Computed values

1. Li2RhPtGa4 (R-3m), Pd substituting for Rh, under +2% of biaxial strain in the (0001) plane ({111} on the underlying cubic axes), 25% Pd: DFT-PBE lattice constant a 4.428 Å, lattice constant c 21.09 Å, mean distance from the doped site to its 8 nearest neighbours 2.710 Å, change in volume per atom 0.245 %
2. ordered LuTa₀.₅Nb₀.₅O₄ (P2, No. 3): DFT (r2SCAN) lattice constant a 5.055 Å, lattice constant b 5.385 Å, lattice constant c 5.239 Å